First-principles data

[HSE06] Co2NiIr2Al5 (Cm): net moment = 0.2 μB/atom
[PBEsol] Ru4RhAl5(101) (P4/mmm), film 8.7 angstroms in thickness: calculated band gap = 0.0 eV
[r²SCAN] cubic perovskite BaFeO3, copper-on-iron substitution (CuFe), 1 out of 7 (remark: doubtful): net spin moment of the cell = 21 μB
[HISS] Rb2NaMnH6 (P-3m1) (remark: doubtful: differences from other cells or methods may come from unequal k-meshes, smearings or other settings): largest spin moment on one atom = 1.757 μB
[r²SCAN] Ag2AlBSe4 (I-4): lattice constant a = 5.872 Å, lattice constant c = 10.14 Å
[SevenNet-l3i5 (machine-learned potential)] Ta5W4Zn (P4/mmm): volume = 17 Å³/atom
[r²SCAN] Zr2CoNi (P21/m), aluminum-on-cobalt substitution (AlCo), 12.5% Al-doped: density of states within about 0.4 eV of the Fermi level = 0.737 states/eV per atom
[r²SCAN] Ta7Mo (C2/m): density of states within about 0.4 eV of the Fermi level = 1.159 states/eV per atom